Computed values

cubic calcium fluoride (CaF2) (space group Fm-3m), interstitial silver atom (Ag_i), at the lowest point of the migration energy curve; r2SCAN (remark: depends on the cell's size; not checked against measurements); V_rel (q = +1, EF = VBM): 16.9 Å³; relaxation volume in charge state +1 with the Fermi level at the conduction band minimum: 27.7 Å³
ScF3(100) (6-fold coordinated site), ligand transfer F* + SiCl4 → Cl* + SiFCl3, which hands Cl to a top Sc atom (originally bonded to 6 F), surface area of 1.62 nm² per cell; r²SCAN+rVV10 (remark: not checked against measurements); binding energy of the reactant on the surface before reaction (negative if bound): -0.67 eV; E_rxn, isolated reactants to isolated products: -0.50 eV; ΔE from separated reactants to adsorbed products, prior to desorption: -1.16 eV; E_des(product): 0.66 eV
the aqueous equilibrium [Pb(C3H2O4)(H2O)3] + C3H2O4²⁻ ⇌ [Pb(C3H2O4)2(H2O)]²⁻ + 2 H2O, ligand, in any protonation state: malonate; ωB97M-V/SMD//B3LYP-D4 with 12 explicit outer waters plus a DLPNO-CCSD(T) correction found without them (remark: the same calculation in ωB97M-V/SMD missed its lab check; the method's mean absolute error on like measurements is 2.3 log units); common logarithm of the equilibrium binding constant at 25 °C: 2.4
hexagonal gallium(III) nitride (GaN) (space group P6_3mc), Co replacing Ga at a screw-type threading dislocation with a c-type Burgers vector, b = [0001], line direction [0001], lowest-energy core found, one defect every 10.4 Å along the line; HSE06 on r²SCAN geometries (remark: the same calculation in r2SCAN missed its lab check in Si); dislocation binding energy with the Fermi level at the middle of the band gap, positive if attractive, defect charge -1 in the bulk and 0 at the dislocation core: 1.81 eV; defect–dislocation binding energy for q = +1, positive for attraction: 3.39 eV; defect–dislocation binding energy for q = 0, positive for attraction: 1.93 eV; defect–dislocation binding energy for q = -1, positive for attraction: 0.96 eV
gallium antimonide (GaSb), gallium-site beryllium (Be_Ga), charge -1, atom: Ga with 4 Sb at 2.65 to 2.67 Å, 4.3 Å from the defect; r²SCAN ΔSCF (remark: such values missed their lab check, which had only other elements; one k-point can split like atoms by about 0.3 eV); Ga 2p core-level shift (CLS) referenced to the ideal bulk crystal: -0.22 eV; initial-state term of ΔEB(Ga 2p) (defective minus perfect crystal): -0.22 eV; screening contribution to the Ga 2p binding-energy shift with respect to the pristine crystal: 0.00 eV
the aqueous cleavage of the In-N bond of InCl2(H2O)-NHIn(OH)2(H2O) (a cluster model of InN) by HF, 3 further explicit waters, etchant at 1 mol/L, a path on which the metal first binds the new group; LC-ωPBE-D3(BJ)/SMD//B3LYP-D4 (remark: this method missed its lab check; the metal has fewer neighbors than in many solids, so may react far more easily than its film; the metal may hold too few waters; ωB97M-V's barriers on metals are below measured ones; forms with a further bridge, which can be much lower, were left out); free energy of activation ΔG_act (25 °C, max. rise from reactants or any prior minimum): 60.2 kJ mol⁻¹; log10(k_Eyring/s⁻¹) per bond at 25 °C with 1 mol/L etchant: 2.2
amorphous GeSe2, one H2 molecule; r²SCAN+rVV10 (remark: not checked against measurements; a learned potential made the glass); solution energy at the most stable site (relative to the free gas, negative if bound, median of 5 cells): -0.11 eV; incorporation energy with zero-point correction at the most stable site (from the free gas, negative if exothermic, median over 5 cells): -0.06 eV
hexagonal zirconium diboride (ZrB2) (space group P6/mmm), diffusion of interstitial palladium; r2SCAN (remark: not checked against measurements); migration energy in the (001) plane: 3.37 eV; upper bound on the migration barrier for three-dimensional diffusion: 3.49 eV; relative energy of the true interstitial configuration, referenced to the most stable configuration with the atom on a host site: 3.02 eV; interstitial migration energy Em along a path that never takes a substitutional site: 0.35 eV
amine-functionalized monoclinic HfO2(001) bearing 3.8 bridging NH2 and 3.8 bridging OH groups per square nanometer, surface Hf atom (bonded to 5 O and N, and to F of the adsorbate; 1.2 Å below the adsorbate-free surface's top heavy atom) beside intact adsorbed MoF6, adsorbed at a surface density of 0.95 × 10¹⁴ per cm²; r²SCAN+rVV10 (remark: the surface is metastable, as it has a lower form; at best metastable, as a reacted form is lower); minimum bond distance r_min(Hf–O): 2.00 Å; maximum Hf–O bond length: 2.28 Å; bond distance R(Hf–N): 2.22 Å; Hf–F bond length to the adsorbate: 2.17 Å
Ti diffusion along the Rh(111)/N-terminated TiN(111) coincidence interface, near-coincidence 16:13 cell, rotated through 13.9°, TiN layer under -0.4% and -0.4% in-plane strain; PBEsol (remark: the same calculation in r2SCAN missed its lab check; an idealized interface); Ti_Rh–V_Rh pair migration barrier along [-101]: 2.29 eV; Ti_Rh–V_Rh pair migration barrier along [1-21]: 2.29 eV
beta-gallia (space group C2/m), iron–zinc defect pair (Fe_Ga–Zn_Ga), charge +2, spin 3, on the Ga site with 4 O at a mean 1.84 Å and the Ga site with 6 O at a mean 2.00 Å, about C1 symmetry, nucleus: Ga with 4 O at 1.82 to 1.87 Å, 6.59 Å from the atom with the most spin; r²SCAN on HSE06 geometries (remark: the ground state is unsure); ⁶⁹Ga quadrupole coupling constant: -23.2 MHz; N↑ − N↓ in the atom's Voronoi cell: -0.006 electrons
interstitial hydrogen in amorphous indium tungsten zinc oxide (In:W:Zn = 3:1:2), independent structural model 4 with 155 atoms; HISS + transition-state theory with r²SCAN prefactors (remark: a learned potential made the glass; the activation energy is too high, to judge by measurements on In-Ga-Zn oxides); effective activation energy of defect diffusion, charge state +1, 100 to 400 °C: 1.56 eV; log₁₀(D₀ / cm² s⁻¹) for charge state +1, 100–400 °C: -2.1
single In adatom on clean MgO(100); PBEsol (remark: the same calculation in r2SCAN+rVV10 missed its lab check on barriers); minimum activation energy for surface diffusion by hopping: 0.019 eV
gas-phase reaction Cu(hfac)(PF3) → Cu(hfac) + PF3, hfac: hexafluoroacetylacetonato; a collision-limit estimate on PBE0-D3(BJ) (remark: not checked against measurements); log10 k∞ (s⁻¹), upper bound, 200 °C: 2.6
diamond (carbon), interstitial copper atom (Cu_i), defect charge -2, spin moment 1 μB, phonon-electron scattering not included; HSE06 (partly with r²SCAN force constants) + T-matrix and Boltzmann transport (remark: the same calculation in r2SCAN missed its lab check on dopants that give free carriers; leaves out scattering by the defect's spin or reorientation; rough, as it's largely extrapolated to long waves; from a small supercell, whose images affect the defect strongly); lattice part of the thermal conductivity at 300 K with 1 × 10²¹ defects per cm³: 104 W/(m·K)
indium(III) phosphide (InP), boron–hydrogen defect pair (B_In–H_i), charge 0, spin 1/2, about C3v symmetry, nucleus: P with 1 H at 1.94 Å and 3 In at 2.54 Å, with the most spin; PBEsol on HSE06 geometries (remark: this charge is never the stable one; the isotropic part lacks core polarization; in a test radical the isotropic part was over 25% off the all-electron value); ³¹P isotropic hyperfine interaction a_iso: 390 MHz; axial hyperfine parameter b of phosphorus-31 (with A∥ = a + 2b): 166 MHz